First-principles data

crystal; space group; system; theory; remark; result
low quartz (O2Si); -; defect pair of Sn at the Si position and a Cu interstitial (Sn_Si–Cu_i), charge +2, spin 1/2, about C1 symmetry, nucleus: Si with 4 O at 1.57 to 1.68 Å, 2.75 Å from the atom with the most spin; HSE; -; "net spin within the atom's Voronoi cell 0.000 electrons; atomic d spin population ρd (PAW sphere) -0.001 electrons"
magnesium zinc selenide MgZn7Se8; F-43m; Li interstitial (Li_i), an ordered alloy; HSE06 + a hydrogenic model with r2SCAN's band mass; "a lower state may be missing; the host's gap may be too narrow; this method missed its lab check"; "trap level Et − Ev (+/0) 2.47 eV; trap depth Ec − Et (+/0) 0.02 eV"
aqueous conversion of [BiBr(H2O)7]²⁺ (dodecahedral, singlet) to [BiBr(H2O)5]²⁺ (pentagonal pyramidal, singlet); -; balanced by liquid water; ωB97M-V/SMD//B3LYP-D4 with no outer waters; not checked against measurements; standard Gibbs energy change at 25 °C 9.1 kJ/mol
aqueous cleavage of the Si-Si bond of SiH(OSiH3)(SiH3)-SiH3 (a cluster model of silicon's native oxide) by F⁻ with NH4⁺; -; 3 further explicit waters, etchant at 1 mol/L, its parts already together, associative path; ωB97M-V/SMD//B3LYP-D4; this method missed its lab check; "Gibbs free energy of association of the separated reactants into the reactant complex at 25 °C 15.2 kJ/mol; ΔG for forming the first intermediate, an adduct, from the separate reactants at 25 °C 27.1 kJ/mol; second-intermediate free energy referenced to the free reactants (bond broken, entering group bonded to the centre, 25 °C) 60.2 kJ/mol; G(TS3, 2 H transfers) − ΣG(isolated reactants) at 25 °C 73.1 kJ/mol; product-complex free energy at 25 °C, referenced to the free reactants -75.0 kJ/mol"
pristine monoclinic HfO2(-111); -; "Co atom (bonded to 5 C and Co; one of 2 alike) of intact adsorbed dicobalt hexacarbonyl tert-butylacetylene, coverage 0.76 per nm²"; r2SCAN ΔSCF on r2SCAN+rVV10 geometries; "its lab check passed, but had no case like this; its calibration, in a metal, may not carry over; at best metastable, as a reacted form is lower; less sure for a transition metal in a compound"; BE(Co 2p3/2) relative to E_vac of the surface prior to adsorption (single-line experimental calibration) 785.68 eV
shorted MIM capacitor with a wurtzite AlN(0001) dielectric and Al(111) electrodes; -; 8 cation planes thick, fcc Al strained to fit the film, abrupt single-domain model, polarized from bottom to top, with one N vacancy in the layer of cation plane 7 from the bottom, one per 58 Å², neutral cell, planes counted from the interface that the polarization points away from; r2SCAN+rVV10; "not checked against measurements; an electrode reconstructed"; "ΔE_band relative to EF at cation plane no. 7 (defective − defect-free) -0.82 eV; ΔE_band relative to EF at cation plane no. 8 (defective − defect-free) -0.18 eV"
O_i point defect near the interface of a-Al2O3 on a-SiO2; -; 0.5 Å into the amorphous Al2O3 from interface 2, bonded to 1 O + 1 Si at charge +1, bonded to 1 Al + 1 Si at charge -2; r²SCAN; "one site in one model; the defect moves or rebonds away from this site; the same calculation in HSE06 missed its lab check"; effective correlation energy U for defect charge q = -1 0.63 eV
Hf diffusion along the coincidence interface of Ir(111) with Ti-terminated TiN(111); -; matched at 16:13 surface cells, rotated by 13.9°, TiN strained by 0.8% and 0.8%; r²SCAN; "this method missed its lab check; an idealized interface; metastable, as the host can rebuild around the defect"; ΔE(Hf_Ir–V_Ir) vs. the lowest-energy Hf configuration there 0.89 eV
Sb2Te3; R-3m; tetradymite structure; r2SCAN+rVV10; -; "length of lattice vector a 4.292 angstrom; lattice constant c 31.008 angstrom"
HfB2; P6/mmm; Ir migration by the vacancy mechanism, on Hf's site, paired with a vacancy of Hf; RPBE on r2SCAN geometries; "not checked against measurements; activation energies built on it missed their lab check"; "in-plane migration barrier, (001) plane 4.81 eV; upper limit on the migration energy for diffusion in all three dimensions 7.90 eV; energy of the highest solute–vacancy exchange transition state above the lowest-energy solute–vacancy pair 2.52 eV"
reaction Mo((CH3)3CN)2(N(CH3)2)2* → Mo((CH3)3CN)(N(CH3)2)2* + (CH3)3CN* on Si-terminated tetragonal MoSi2(112) precovered with 4.8 CH3 per nm²; -; 1.65 nm² cell; r2SCAN+rVV10//rev-vdW-DF2; "the same calculation in rev-vdW-DF2 missed its lab check on clean surfaces' barriers; the surface itself rearranges; the layer rearranges into a higher form than its reference, and a lower one may exist; getting through the layer probably has a higher barrier; no saddle, and the path may rise further"; "proposed-path barrier height above the adsorbed initial state 3.61 eV; peak energy of the proposed reaction pathway with respect to the gaseous reactant 2.94 eV"
gaseous Te(NH2)(NEtMe); -; name: amido(ethylmethylamido)tellurium; binary-encounter-Bethe (BEB) theory on G0W0 levels//ωB97X-D3(BJ); this method missed its lab check; peak electron-impact TICS 20.0 Å²
bare Si(100) p(2x2) slab with tilted dimers; -; one impact of a neutral 25 eV Ar atom, incident at 30° from the normal, on a line that passes 0.69 Å from Si at the top and 1.27 Å from Si 1.4 Å below the top, slab at 0 K, at the moment of the greatest force on the projectile; r2SCAN+rVV10 on r2SCAN geometries; "not checked against measurements; one trajectory, not a mean"; P.E. w.r.t. the resting slab and a non-interacting projectile 9.27 eV
intermetallic Ru2Al3; I4/mmm; Os2Al3-type structure, in shear on (110) along [1-10], other stresses relaxed; r²SCAN; -; "ΔV/V0 at shear strain γ = 1.4% 0.0 %; ΔV/V0 at shear strain γ = 3.5% 0.0 %; ΔV/V0 at shear strain γ = 7% 0.2 %; ΔV/V0 at shear strain γ = 10.5% 0.4 %; ΔV/V0 at shear strain γ = 14% 0.6 %; ΔV/V0 at shear strain γ = 17.5% 1.0 %"
surface-fluorinated monoclinic HfO2(-111) (F coverage: 18.3 atoms/nm²); -; "reaction Hf* + 4 F* + PMe3(g) → Hf vacancy + HfF4(PMe3)(g) at a top Hf atom (originally bonded to 6 F; already out on the surface, 6.3 Å from its lattice site), in a rebuilt form of the surface, 1.31 nm² cell"; ωB97M-V//r2SCAN+rVV10; "not checked against measurements; the surface has many rebuilt forms, and lower ones may exist; the surface is metastable, as it has a lower form"; energy of the overall reaction per atom removed 1.66 eV
gas-phase reaction MoOCl4 + Si(CH3)(OSiH3)3 → MoO(CH3)Cl3 + SiCl(OSiH3)3; -; "second reactant: a molecular model of a methyl; surface modeled: a low-k organosilicate"; ωB97M-V//ωB97X-D3(BJ); not checked against measurements; "Gibbs free energy change for the reaction at 100 °C and 1 bar -20.2 kJ/mol; Gibbs free energy change for the reaction at 200 °C and 1 bar -21.9 kJ/mol; Gibbs free energy change for the reaction at 300 °C and 1 bar -23.5 kJ/mol; Gibbs free energy change for the reaction at 400 °C and 1 bar -25.0 kJ/mol"